Calculated properties

At the DFT-PBEsol level, La3Pb7 (space group #65) shows a crystal density of 10.40 g/cc, a mean NN distance of 3.270 Å, an a-axis length of 4.614 Å, a unit-cell edge length b of 27.59 Å, a cell parameter along the c axis of 4.682 Å and an average nearest-neighbor distance at the 12-coordinate La site of 3.516 Å. At the DFT (r2SCAN) level, Al4CuIrNi2 (space group #25) shows a crystal density of 7.990 g/cc, a mean NN distance of 2.488 Å, an a-axis length of 2.920 Å, a unit-cell edge length b of 4.140 Å, a cell parameter along the c axis of 8.270 Å and an average nearest-neighbor distance at the 14-coordinate Cu site of 2.716 Å. According to DFT-PBEsol, MoFeIrPb (space group R3m) has a crystal density of 14.50 g/cc, a mean NN distance of 2.727 Å, an a-axis length of 4.463 Å, a cell parameter along the c axis of 10.98 Å and an average nearest-neighbor distance at the 8-coordinate Pb site of 2.737 Å. At the DFT-PBEsol level, Al6AsB2N4Sb3 (space group #8) shows a crystal density of 4.120 g/cc, a mean NN distance of 1.998 Å, an a-axis length of 12.28 Å, a unit-cell edge length b of 8.271 Å, a cell parameter along the c axis of 6.259 Å and a ∠(a, c) of the conventional cell of 120.4 deg. At the DFT (r2SCAN) level, HfZrV4 (space group Cm) shows a crystal density of 7.990 g/cc, a mean NN distance of 2.585 Å, an a-axis length of 10.38 Å, a unit-cell edge length b of 10.41 Å, a cell parameter along the c axis of 8.659 Å and a ∠(a, c) of the conventional cell of 122.8 deg. According to DFT-PBEsol, FeRu7 (space group Fm-3m) has a crystal density of 12.13 g/cc, a mean NN distance of 2.643 Å, an a-axis length of 7.477 Å and an average nearest-neighbor distance at the 12-coordinate Ru site of 2.643 Å. According to DFT-PBEsol, C4Hf2MoNb3 (space group #156) has a crystal density of 9.674 g/cc, a mean NN distance of 2.168 Å, an a-axis length of 3.152 Å, a cell parameter along the c axis of 15.56 Å and an average distance from the Hf site to the atoms in its nearest-neighbour shell of 2.267 Å. According to rVV10, V2SnPt2Te10 (space group Cm) has a crystal density of 7.385 g/cc, a mean NN distance of 2.752 Å, an a-axis length of 24.17 Å, a unit-cell edge length b of 4.055 Å, a cell parameter along the c axis of 9.207 Å and a ∠(a, c) of the conventional cell of 109.9 deg. According to DFT (r2SCAN), Ba2OPo (space group #129) has a crystal density of 6.220 g/cc, a mean NN distance of 2.811 Å, an a-axis length of 5.122 Å, a cell parameter along the c axis of 10.17 Å and an average distance from the Ba site to the atoms in its nearest-neighbour shell of 2.658 Å. At the DFT-PBEsol level, BIr3Zr (space group #221) shows a crystal density of 15.92 g/cc, a mean NN distance of 2.240 Å, an a-axis length of 4.136 Å and an average nearest-neighbor distance at the 12-coordinate Zr site of 2.925 Å. According to HSE06+D3, C10H4O2Se4 (space group P-1) has a crystal density of 2.662 g/cc, a mean NN distance of 1.374 Å, an a-axis length of 7.453 Å, a unit-cell edge length b of 8.328 Å, a cell parameter along the c axis of 10.05 Å and an average distance from the Se site to the atoms in its nearest-neighbour shell of 2.184 Å. According to DFT (r2SCAN), TaTi2O6 (space group P312) has a crystal density of 6.359 g/cc and a mean NN distance of 1.997 Å.